zinc-blende Si0.5Ge0.5, interstitial O adjacent to interstitial H, an ordered alloy, charge 0, spin 1/2, about Cs symmetry, nucleus: Si with 1 H at 1.52 Å, 1 O at 1.63 Å and 2 Ge at 2.35 Å, 3.13 Å from the atom with the most spin / HSE06 hybrid DFT (remark: this charge is never the stable one) / net spin on the atom (in its Voronoi cell) 0.042 electrons / net s spin on the atom (in its PAW sphere) 0.001 electrons / net p spin on the atom (in its PAW sphere) 0.004 electrons / net d spin on the atom (in its PAW sphere) 0.003 electrons
CH2C(O)O* + O* → CHC(O)O* + OH* on Ru(10-11) / RPBE//rev-vdW-DF2 (remark: not checked against measurements) / reaction energy (each species adsorbed separately) 0.51 eV
diamond cubic Si [Fd-3m], C on Si's site next to interstitial C, charge 0, spin 1, about D2d symmetry, nucleus: Si with 1 C at 1.90 Å and 3 Si at 2.35 to 2.43 Å, 1.9 Å from the atom with the most spin, mean of 4 alike / HSE06 hybrid DFT (remark: the isotropic part lacks core polarization) / isotropic ²⁹Si hyperfine coupling a -39.7 MHz / axial ²⁹Si hyperfine coupling b (A∥ = a + 2b) -3.13 MHz
reaction VO(NH2)(g) → VO(g) + NH2(g) / CCSD(T)//ωB97X-D3(BJ) (remark: not checked against measurements; some of this molecule's thresholds have a large triples correction) / bond dissociation energy at 0 K 3.41 eV
gas-phase reaction Sc(vinyl)3 → ScH(vinyl)2 + C2H2 / transition-state theory on ωB97M-V//PBE0-D3(BJ) (remark: not checked against measurements; the saddle lies below the separated products) / log10 of the high-pressure rate constant in s⁻¹ (200 °C) -4.1 / log10 of the high-pressure rate constant in s⁻¹ (300 °C) -0.6 / log10 of the high-pressure rate constant in s⁻¹ (400 °C) 1.5
low-cristobalite SiO2 (101) facet terminated by single silanols at 4.9/nm², C atom (in a molecule with no bond to the surface; bonded to 2 H and 2 C) of intact adsorbed EtCOOH, at a coverage of 0.61/nm² / HSE06 ΔSCF on r²SCAN+rVV10 geometries (remark: not checked against measurements) / core-level C 1s binding-energy shift (relative to C bonded to 2 H and 2 C in gaseous EtCOOH) -0.30 eV
monoclinic InGaZnO4 [P2/m, no. 10], In-site vacancy adjacent to a Li-on-Zn substitution, cation-ordered model, 6-fold O-coordinated In site, mean neighbour distance 2.19 Å, spin moment 3 μB at charge +1 and 2 μB at charge 0 / HISS (remark: the same atoms are lower as another defect; such values missed their lab check) / vertical emission energy if radiative (electron capture at charge +1) 1.60 eV / vertical photoionization energy (hole release from charge +1) 2.44 eV
cubic ZrN, Sn-on-Zr substitution / DFT (PBEsol) (remark: not checked against measurements) / relaxation volume 3.1 Å³ / slope of the formation energy with tensile biaxial strain in the (001) plane -83 meV/% / slope of the formation energy with tensile strain under uniaxial stress along [100] -35 meV/%
O-vacancy defect in a-In-Ga-Zn-O of metal composition In:Ga:Zn = 3:2:1 (atomic), site-averaged, N = 3, O-site neighbors: 1 In, 1 Ga, 1 Zn / HSE06 hybrid DFT (remark: a learned potential made the glass; not checked against measurements; the RPA puts such levels lower in energy; some of its traps are shallow in r2SCAN, and may ionise in a larger cell) / transition level below conduction band (+2/0) 0.02 eV / transition level below conduction band (+2/0, after any downhill hop at each charge) -0.36 eV / transition level below conduction band (+2/0, with both charges kept at one site) 0.02 eV
amorphous ZrO2 film on amorphous Al2O3, Al atom (bonded to 4 O at 1.77 to 1.82 Å; 4.6 Å into the amorphous Al2O3 from the interface) in a stack / HSE06 ΔSCF (remark: atoms' shifts narrowly missed their lab check; one small model of the interface; the frozen core made Al's shifts 12% off in test molecules) / core-level Al 2p binding-energy shift (relative to the mean line inside the amorphous Al2O3) 0.29 eV
diffusion of the O vacancy along the (-111) twin boundary in monoclinic HfO2, in the +2 charge state / HSE06 hybrid DFT (remark: not checked against measurements; no finite-size charge correction; the two grains differ in potential) / migration barrier (along [101]) 0.91 eV / migration barrier (in the plane, perpendicular to [101]) 1.09 eV / migration barrier in the easiest direction minus the bulk's 0.07 eV
Lu5Si3C [P63/mcm], r2SCAN structure / DFT (PBEsol) / product ρλ of resistivity and mean free path (constant mean free path, along a) 41.2 ×10⁻¹⁶ Ω m² / product ρλ of resistivity and mean free path (constant mean free path, along c) 13.9 ×10⁻¹⁶ Ω m² / product ρλ of resistivity and mean free path (constant mean free path, from the conductivity's mean over directions) 24.9 ×10⁻¹⁶ Ω m²
the gas-phase dissociative electron attachment e⁻ + SnF3(NH2) → SnF2(NH2) + F⁻ / B2GP-PLYP-D3(BJ)//ωB97X-D3(BJ) (remark: not checked against measurements) / thermochemical threshold energy at 0 K 1.25 eV
amorphous In2O3 containing an H_i defect, S2 (180-atom structural model) / r²SCAN + transition-state theory (remark: a learned potential made the glass; the activation energy is too high, to judge by measurements) / activation energy of the defect's diffusivity (charge +1, 100 to 400 °C) 1.20 eV / log10 of the diffusivity's Arrhenius prefactor in cm²/s (charge +1, 100 to 400 °C) -1.5
one C atom on substrate-free graphene with a hexagonal six-vacancy cluster and N_C substitutions at its 6 rim sites / RPBE-D3(0) on r²SCAN+rVV10 geometries (remark: barely checked against measurements) / binding energy (at its deepest site, against the free atom, positive if bound) 4.09 eV
hydrogenated amorphous silicon carbonitride (SiCN:H) with 21% H (modelled as Si46N32C26H28), one He atom, at one cell's bottleneck, in a ring of 9 Si, 5 C and 4 N atoms, centred 1.21 Å from the nearest atom of the undisturbed glass, closest contact He to H 1.74 Å, at the transition state / r²SCAN+rVV10 (remark: the glass is a bond-switching model; bonds of the glass change) / Bader charge of He -0.05 e / largest displacement of an atom of the glass 0.75 Å / strain energy of the glass 0.35 eV